Simulation summary

Cu-for-Sc substitution at the CSL interface of Al₃Sc(111) and WC-type TaN(0001) (Ta-terminated), substituting for Sc 3.6 Å from the interface plane, one solute atom per 0.87 nm², matched at 1:4 surface cells, rotated by 0°, TaN strained by -1.6% and -1.6% by r2SCAN meta-GGA (remark: not checked against measurements; an idealized interface, with no sites tried inside the TaN) => segregation energy from a substitutional site in bulk Al3Sc (negative if bound) -0.06 eV
gaseous [ZnBr2]2, name: zinc dibromide dimer by binary-encounter-Bethe (BEB) theory on G0W0 levels//ωB97X-D3(BJ) (remark: not checked against measurements) => total electron-impact ionization cross section at 12 eV 0.820 Å², total electron-impact ionization cross section at 15 eV 4.08 Å², total electron-impact ionization cross section at 20 eV 9.10 Å², total electron-impact ionization cross section at 30 eV 15.6 Å², total electron-impact ionization cross section at 50 eV 20.5 Å², total electron-impact ionization cross section at 70 eV 21.3 Å²
indium phosphide, point defect As_In, net spin 1 μB at charge +1 and 0 μB at charge 0 by r2SCAN meta-GGA (remark: such barriers missed their lab check, and real ones can be far lower) => classical capture barrier from the configuration-coordinate curves (electron capture at charge +1) 0.07 eV, Marcus capture barrier (electron capture at charge +1) 0.07 eV, classical capture barrier from the configuration-coordinate curves (hole capture at charge 0) 0.40 eV, Marcus capture barrier (hole capture at charge 0) 0.33 eV
amorphous ternary oxide containing indium and gallium in a mole ratio of 1 to 2, O atom (bonded to 1 In and 2 Ga; 2.97 Å from the defect) at an O vacancy (charge +2; the missing O was bonded to 1 In and 3 Ga; nearest metals Ga at 1.8 Å, Ga at 2.3 Å, In at 2.8 Å, Ga at 3.2 Å and Ga at 3.5 Å) by r2SCAN meta-GGA (remark: not checked against measurements; a learned potential made the glass; without the cell's charged background, about 0.2 eV higher per unit of positive charge; with the core hole its sign may differ) => initial-state O 1s binding-energy shift (relative to its element's mean in the defect-free film) 0.61 eV, initial-state O 1s binding-energy shift (relative to the same atom without the defect) 0.04 eV
NiSi2 [Fm-3m], K on Ni's site by PBEsol on r2SCAN geometries (remark: not checked against measurements) => solution energy (against bulk K and bulk Ni) 8.09 eV
A-type lanthanum oxide, (Sr_La + Si_La) complex, in its lowest form at each charge by r2SCAN meta-GGA (remark: not checked against measurements) => relaxation volume (charge -2, Fermi level at the valence band top) 6.7 Å³, relaxation volume (charge -2, Fermi level at the conduction band bottom) 6.1 Å³, slope of the formation energy with tensile biaxial strain in the (001) plane (charge -2, Fermi level at the valence band top) -120 meV/%, slope of the formation energy with tensile strain under uniaxial stress along [100] (charge -2, Fermi level at the valence band top, minimum over orientations) -27 meV/%, slope of the formation energy with tensile strain under uniaxial stress along [100] (charge -2, Fermi level at the valence band top, maximum over orientations) -17 meV/%
thermal (non-plasma) ALD of Ni onto Ni(111) with sequential Ni(tmeda)Cl₂ and HCOOH exposures, Ni(tmeda)Cl₂ first, doses: 10 Pa for 2 s then 100 Pa for 10 s, with 5 s purges, tmeda: tetramethylethylenediamine by a mean-field microkinetic model on rev-vdW-DF2 (worse than guessing on published processes) (remark: this model missed its lab check; may miss an oxide, with no Hubbard U; the model has no sink for the precursor's carbon, so any that stays limits growth) => lowest temperature of the ALD window (scanned from 50 to 400 °C) 250 °C
hydroxylated anatase TiO₂ (001) facet with 4.7 singly coordinated OH groups per nm², N atom (in C6H16N, which has no bond to the surface; bonded to H and 3 C; donating an H bond to O) of reacted NEt3 (turned into C6H16N (with H from the slab, with no bond to the surface)), coverage 0.78 per nm² by r2SCAN ΔSCF on r2SCAN+rVV10 geometries (remark: not checked against measurements; the real surface's full reconstruction is left out; other products may be lower) => core-level N 1s binding-energy shift (relative to N bonded to 3 C in gaseous NEt3) 3.04 eV, initial-state part of the N 1s shift (relative to N bonded to 3 C in gaseous NEt3) 4.15 eV, final-state (screening) part of the N 1s shift (relative to N bonded to 3 C in gaseous NEt3) -1.11 eV